First-principles data

Compound, Symmetry, Case, Theory, Remark, Magnetic moment per atom [Bohr magnetons per atom]
Co₂NiAl₃, "P3m1, No. 156", "(112̄0) face, 5.4 Å thick film", HISS, -, 0.6
Mg₆MnGa₂, "P6̄2m, No. 189", "(101̄0) face, 13.9 Å thick film", HSE, not the ground state, 0.5
CoPd₃, "P4/mmm, No. 123", "(110) face, 3.8 Å thick film", HSE12s, -, 0.9
FePd₅, -, "(010)-cut slab, ≈11-Å-thick layer", WC, -, 0.8
MgNbCo2, Fm-3m, "(110) surface, 6.3 Å film", HSE, -, 0.5
vanadium(III) sulfide (V₂S₃), "R3̄c, No. 167", "(101̄1) face, 4.6 Å thick film", r²SCAN, -, 0.4
Mn3Co3Si2, R3m, "(11-20) surface, 5.9 Å film", DFT-LDA, -, 1.6
Li2NiO2, -, "(0001) film, about 10 Å thick, with Na for the outermost Li", OFR2, -, 0.4